Simulation summary

crystal; space group; system; functional; result
monoclinic Au5V; P2/m; -; DFT-r2SCAN; E_f -0.05 eV/atom
monoclinic CdMg2O4Zn; Cm; (001) plane strained biaxially by -0.5%; HISS; computed direct band gap 3.836 eV
hexagonal BaGa2Pd3; P6/mmm; -; DFT-PBEsol; "elastic stiffness coefficient c33 203.4 GPa; elastic stiffness coefficient c44 43.44 GPa; direction-averaged Drude plasma frequency 4.764 eV; bare in-plane plasma frequency ωp,ab 2.637 eV; unscreened plasma frequency along c 7.361 eV; ρ0λ averaged over transport directions 19.87 10⁻¹⁶ Ω m²"
Ta2HfSnSe8; C2/m; -; rVV10; computed bandgap energy 0.00 eV
tetragonal AsRuZn; P4/nmm; -; DFT-PBEsol; E_f -0.20 eV/atom
cubic CdCu4Sc; F-43m; (110) plane strained biaxially by -1.2%; PET-MAD-S 1.6 (machine-learned potential); min. optical phonon freq. at Γ (imag. as negative) 117.4 cm⁻¹
Ta2W2Ru; C2/m; -; DFT-r2SCAN; E_f -0.08 eV/atom
orthorhombic CsH4Po4Rb3; Imm2; -; DFT-r2SCAN; DOS within ~0.4 eV of EF 0.439 states/eV per atom